Simulation summary

compound, symmetry, system, method, lower local-mode energy ħω_⊥ of bromine transverse to the path (frozen host) [meV], energy ħω of the higher of the two Br modes transverse to the diffusion path (frozen lattice) [meV]
RuAl intermetallic, Pm-3m, "Br(i) migration, Br adjacent to 4 Ru and 4 Al at the highest saddle of the three-dimensional diffusion path, with host Ru shifted out of lattice positions", DFT-r2SCAN, 24, 39